First-principles data

1. Cu3Sc2AlO6 (C2/m): HSE06 calculated minimum direct band gap 3.71 eV
2. SrCaMgSi2O7 (Cmm2): r2SCAN cell volume per atom 13.2 Å³ per atom
3. OsSeS (R3, no. 146), (11-20) facet: r2SCAN surface energy γ 1.58 J/m2
4. ZrSeS (Imma, no. 74): r2SCAN+rVV10 degree of elongation of the equilibrium particle shape 1.03, ECS flatness 1.01, dominant facet family's share of the equilibrium crystal shape (ECS) area 42 %, weighted surface energy of the Wulff shape 0.70 J/m2, formation energy of a 5 nm nanoparticle -1.530 eV/atom, ECS sphericity 0.90
5. GaCrO3 (R3c, no. 161): HSE06 calculated minimum direct band gap 4.44 eV, calculated density 5.83 g/cm^3, E_hull (compound itself excluded from the hull) 30 meV atom⁻¹
6. Th13N14 (R-3m): r2SCAN shear modulus 79 GPa, Young's modulus E 205 GPa
7. ZnBeGeSiN4 (Pmc21, no. 26): HSEsol cell volume per atom 9.6 Å³ per atom
8. TaGa3 (I4/mmm), (112) surface: r2SCAN surface energy γ 1.24 J/m2
9. Ca27RuC26Se9 (P3m1, no. 156): B3LYP formation enthalpy -0.77 eV/atom
10. Cs7Ca2H11 (C2/m), (10-1) surface: r2SCAN+rVV10 surface energy γ 0.20 J/m2
11. Ca2PaN3 (C2/m, no. 12), neutral nitrogen vacancy: r2SCAN change in net magnetic moment per vacancy 0.00 Bohr magnetons
12. Tb2Ni2Al (Immm, no. 71): r2SCAN cell volume per atom 18.6 Å³ per atom